DFT results

Formula & Case & Method & Remark & Quadrupole coupling C_Q of ⁶⁷Zn [MHz] \\
\hline
underdense amorphous InGaZnO$_{4}$ of density 5.24 g/cm³ & Zn atom (bonded to 4 O; 3.23 Å from the defect) at interstitial H (charge -1; as a hydroxyl; nearest metals Zn at 2.4 Å, Ga at 2.6 Å, In at 2.6 Å, In at 2.7 Å and Ga at 2.9 Å) & LAK on r2SCAN geometries & such values missed their lab check; a learned potential made the glass; metals trap two of the electrons, and in HSE06 such forms are almost never as stable as charge +1 & -13.1 \\